Crystal; Theory; Valence band discontinuity ΔEv (positive if higher in MgF₂) [eV]; Conduction band discontinuity ΔEc (positive if higher in MgF₂) [eV]
P42/mnm MgF2(100) on C2/m MgV2O6(001); r2SCAN+rVV10 with HSE06 band edges; -2.63; 3.02